According to PET-OMAD-S (machine-learned potential), trigonal Cd3MgS2Te2 (space group P3m1) has an atomic volume of 28.7 Å^3/atom.